Q: What does B3LYP-D4/C-PCM with 12 explicit outer waters give for aqueous [NbOBr(OH)2(H2O)2] (octahedral, singlet)?
A: The mean bond length from Nb to Br is 2.733 Å, the mean bond length from Nb to oxo is 1.741 Å, the mean bond length from Nb to hydroxide is 1.926 Å, the mean bond length from Nb to water is 2.308 Å, the number of hydrogen bonds donated to the outer waters is 6 and the number of hydrogen bonds accepted from the outer waters is 4.